{"formula": "CoPd", "case": "(0001)-cut slab, t_film ≈ 8 Å, surface ∥ parent {111}_cubic, outermost Pd → Pt", "xc": "DFT-PBEsol", "net magnetization [Bohr magnetons per atom]": 1.00}